With PBE, we obtain for Li₂ZrWO₆ [#146] (under biaxial strain of -3% in the (0001) plane) an out-of-plane strain normal to (0001) of 1.986 %.

Calculations on ScAlO₃ [#161] (under biaxial strain of +1.5% in the (0001) plane) with PBEsol yield an out-of-plane strain normal to (0001) of -1.152 %.

With PBEsol, we obtain for hexagonal La₂O₃ (under biaxial strain of +3% in the (0001) plane) an out-of-plane strain normal to (0001) of -3.964 %.

Calculations on ordered Mg₀.₅Hg₀.₅Se [#160] (under biaxial strain of -0.8% in the (0001) plane) with PBE yield an out-of-plane strain normal to (0001) of 0.675 %.

Calculations on Na3As-type Na₃Sb (under biaxial strain of -1.5% in the (0001) plane) with PBEsol yield an out-of-plane strain normal to (0001) of 0.312 %.

Calculations on W₃MoS₇Se [#156] (under biaxial strain of -1% in the (0001) plane) with PBE+D3(BJ) yield an out-of-plane strain normal to (0001) of 0.330 %.

With PBE+D3(BJ), we obtain for ZrReS₄ [#187] (under biaxial strain of +1% in the (0001) plane) an out-of-plane strain normal to (0001) of -0.173 %.

With PBE+D3(BJ), we obtain for cinnabar-type HgO (under biaxial strain of +0.75% in the (0001) plane) an out-of-plane strain normal to (0001) of -0.550 %.

With PBE, we obtain for ordered Mg₀.₅Zn₀.₅O [#166] (under biaxial strain of -1% in the (0001) plane) an out-of-plane strain normal to (0001) of 0.573 %.

Calculations on Li₂TaNbO₆ [#146] (under biaxial strain of +2% in the (0001) plane) with PBEsol yield an out-of-plane strain normal to (0001) of -1.131 %.

Calculations on Ca5As3H [P63/mcm] (+1% biaxial strain in the (0001) plane) with PBEsol yield an out-of-plane strain normal to (0001) of -0.599 %.

With PBEsol, we obtain for MgCo₆Si₄Ge₂ [#156] (under biaxial strain of -2% in the (0001) plane) an out-of-plane strain normal to (0001) of 0.898 %.